| formula | functional | log10 k_fwd (s⁻¹) at 200 °C | log10 k_fwd (s⁻¹) at 300 °C | log10 k_fwd (s⁻¹) at 400 °C | lg(k_rev/s⁻¹) at 300 °C, site-normalised, unit coverages | log10 of the reactive sticking probability at 300 °C |
|---|---|---|---|---|---|---|
| the reaction CH3NH2* → CH3NH* + H* on Si-terminated TaSi2(10-12) | harmonic transition-state theory on RPBE//rev-vdW-DF2 | 4.0 | 5.6 | 6.7 | 0.3 | -8.3 |